First-principles data

the reaction SiBr4* → SiBr3* + Br* on Si-terminated Mo3Si(110) precovered with 11.8 Si per nm², 1.35 nm² cell | optB88-vdW//rev-vdW-DF2 (remark: the same calculation in rev-vdW-DF2 missed its lab check on clean surfaces' barriers; the saddle is mainly another motion than the bond's breaking; it binds differently on the clean surface; the clean surface's value is doubtful) | difference in gas-referenced transition-state energy between the covered and clean surfaces (covered − clean) 0.35 eV
subsurface interstitial N under the Mo(111) surface, the most weakly bound atom of an adsorbed layer of 5.8 N atoms/nm² (3 per cell), with the others left on the surface, most stable site 2.15 to 4.3 Å deep | rev-vdW-DF2 | largest N-induced displacement of a host atom (all N atoms in the cell combined) 0.53 Å | elastic energy stored in the cell's host lattice by all its nitrogen atoms 2.44 eV
second intermediate in the aqueous cleavage of the Si-Si bond of SiH(OSiH3)(SiH3)-SiH3 (a cluster model of silicon's native oxide) by NH2O⁻, 3 further explicit waters, etchant at 1 mol/L, associative path; at this point: with the bond broken and a new group on the center | B3LYP-D4/C-PCM | Si(central)–Si(leaving) bond length 3.357 Å
ferroelectric lithium tantalate [R3c, No. 161], Pd interstitial defect (Pd_i) | G0W0 from r²SCAN + r²SCAN relaxation energies (remark: a lower state may be missing; less sure for a partly filled d or f shell; a charge may not be stable; the host's gap is unsure; the guest may have taken a host atom's site; not converged with the cell's size; not checked against measurements) | E(+1/0) - E_VBM 3.85 eV